Computed values

LaMgCu2Zn (I-4m2, no. 119); DFT (r2SCAN); permittivity at 633 nm (ε1): -7.6; permittivity at 633 nm (ε2): 14
Ca2AgAu3Ge4 (P-4m2, no. 115); DFT (r2SCAN); permittivity at 633 nm (ε1): -6.5; permittivity at 633 nm (ε2): 10
L12 NbRu3 (Pm-3m, no. 221); DFT (r2SCAN); permittivity at 633 nm (ε1): -0.57; permittivity at 633 nm (ε2): 26
TaRu (P4/mmm); DFT (r2SCAN); permittivity at 633 nm (ε1): 6.9; permittivity at 633 nm (ε2): 20
Bi2SbTe3 (P-3m1, no. 164); r2SCAN+rVV10; permittivity at 633 nm (ε1): 22; permittivity at 633 nm (ε2): 59
Sc2NbRu3 (Cmmm, no. 65); DFT (r2SCAN); permittivity at 633 nm (ε1): 9.3; permittivity at 633 nm (ε2): 29
LaPt4ZnAl2 (R-3m, no. 166); DFT (r2SCAN); permittivity at 633 nm (ε1): -13; permittivity at 633 nm (ε2): 23
PtAg3Au4 (Immm, no. 71); DFT (r2SCAN); permittivity at 633 nm (ε1): -12; permittivity at 633 nm (ε2): 11
Ca3Cu2Al9 (Immm, no. 71); DFT (r2SCAN); permittivity at 633 nm (ε1): -4.2; permittivity at 633 nm (ε2): 26
BaSr2BiN (P4/mmm, no. 123); r2SCAN+rVV10; permittivity at 633 nm (ε1): 10; permittivity at 633 nm (ε2): 6.0
LaPtCu (P63/mmc); DFT (r2SCAN); permittivity at 633 nm (ε1): 4.5; permittivity at 633 nm (ε2): 17
Sc2RhAl3 (R-3m, no. 166); DFT (r2SCAN); permittivity at 633 nm (ε1): -6.6; permittivity at 633 nm (ε2): 15
ErPt3 (Pm-3m, no. 221); DFT (r2SCAN); permittivity at 633 nm (ε1): 17; permittivity at 633 nm (ε2): 15
Mg2NiIr3Si4 (P-4m2, no. 115); DFT (r2SCAN); permittivity at 633 nm (ε1): -3.2; permittivity at 633 nm (ε2): 21
BaMg11Pd (C2/m, no. 12); DFT (r2SCAN); permittivity at 633 nm (ε1): -19; permittivity at 633 nm (ε2): 15
Ni2Ru2Rh (C2/m, no. 12); DFT (r2SCAN); permittivity at 633 nm (ε1): -32; permittivity at 633 nm (ε2): 44